Calculated properties

| Formula | Symmetry | Case | Method | Remark | Fermi-contact hyperfine coupling a for silicon-29 [MHz] | Silicon-29 dipolar hyperfine coupling constant (A∥ − A_iso)/2 [MHz] |
|---|---|---|---|---|---|---|
| α-quartz SiO2 | P3221 | Cd on Si's site, charge +2, spin 2, about C2 symmetry, nucleus: Si with 4 O at 1.60 to 1.63 Å, 3.59 Å from the atom with the most spin, mean of 2 alike | DD-PBE0 on HSE06 geometries | a lower, rearranged state exists; the ground state is unsure; the isotropic part lacks core polarization | 0.57 | -0.12 |
| 4H-silicon carbide | - | Au atom occupying a Si lattice site (Au_{Si}), 4H polytype, charge -1, spin 1, on the hexagonal site of Si, about Cs symmetry, nucleus: Si with 4 C at 1.82 to 1.89 Å, 3.16 Å from the atom with the most spin | r²SCAN on HSE06 geometries | the ground state is unsure; the isotropic part lacks core polarization | 7.73 | 0.25 |
| hafnon (hafnium silicate) | - | Bi atom occupying a Hf lattice site (Bi_{Hf}), charge 0, spin 1/2, about D2d symmetry, nucleus: Si with 4 O at 1.62 to 1.63 Å, 3.03 Å from the atom with the most spin, mean of 2 alike | DD-PBE0 on HSE06 geometries | the isotropic part lacks core polarization | 5.35 | -0.55 |
| sinoite (disilicon dinitride oxide) | - | Co atom occupying a Si lattice site (Co_{Si}), charge -1, spin 2, about C1 symmetry, nucleus: Si with 1 O at 1.59 Å and 3 N at 1.73 to 1.74 Å, 3.16 Å from the atom with the most spin | PBEsol on HSE06 geometries | the isotropic part lacks core polarization | -7.72 | -0.94 |
| diamond cubic silicon | Fd-3m, no. 227 | Au–Sb complex (Au_{Si}–Sb_{Si}), charge 0, spin 1, about C3v symmetry, nucleus: Si with 3 Si at 2.31 to 2.35 Å and 1 Au at 2.39 Å, 2.39 Å from the atom with the most spin, mean of 3 alike | PBEsol on HSE06 geometries | the ground state is unsure; the isotropic part lacks core polarization | -35.5 | -11.9 |
| zincblende Si0.5Ge0.5 | - | Ni atom occupying a Si lattice site (Ni_{Si}), an ordered alloy, charge +1, spin 1/2, about C3v symmetry, nucleus: Si with 4 Ge at 2.39 to 2.41 Å, 3.94 Å from the atom with the most spin, mean of 3 alike | r²SCAN on HSE06 geometries | sensitive to the k-mesh; the isotropic part lacks core polarization | -23.2 | -4.69 |
| ferroelectric orthorhombic hafnium oxide | - | Si–O complex (Si_{Hf}–O_{i}), charge -1, spin 1/2, about C1 symmetry, nucleus: Si with 6 O at 1.75 to 2.00 Å, part of the defect, 1.76 Å from the atom with the most spin | r²SCAN on HSE06 geometries | this charge is never the stable one; the electron may be partly the host's own; the isotropic part lacks core polarization | 19.3 | -0.77 |
| β-silicon nitride | P63/m, no. 176 | P–Ti complex (P_{Si}–Ti_{Si}), charge -2, spin 1/2, about C1 symmetry, nucleus: Si with 4 N at 1.67 to 1.75 Å, 3.1 Å from the atom with the most spin | r²SCAN on HSE06 geometries | the isotropic part lacks core polarization | -17.7 | -1.11 |
| ZrSiO4 | I41/amd | Y on Zr's site, charge +1, spin 1, about C1 symmetry, nucleus: Si with 4 O at 1.60 to 1.66 Å, 3.54 Å from the atom with the most spin | HSE06 | the isotropic part lacks core polarization | 11.7 | -0.52 |
| corundum (alumina) | - | Si–Zr complex (Si_{Al}–Zr_{Al}), charge -1, spin 1/2, about C1 symmetry, nucleus: Si with 3 O at 1.74 to 1.76 Å, part of the defect, 2.5 Å from the atom with the most spin | PBEsol on HSE06 geometries | this charge is never the stable one; the isotropic part lacks core polarization | 68.2 | -1.60 |